Simulation summary

r2SCAN meta-GGA predicts that a Ge-centred dangling bond with Si₂Ge back-bonds near the SiO2/Si0.5Ge0.5(001) interface with Si0.5Ge0.5 at its own relaxed lattice constant (0.5 Å into the Si0.5Ge0.5 from interface 2, total charge +1, reaction: Ge-H → bare Ge + H in a nearby bond) (remark: one path at one site in one model; the same calculation in HSE06 missed its lab check) has a relative energy of the transition state, referenced to the neutral passivated site and a Si0.5Ge0.5 VBM hole of 2.60 eV.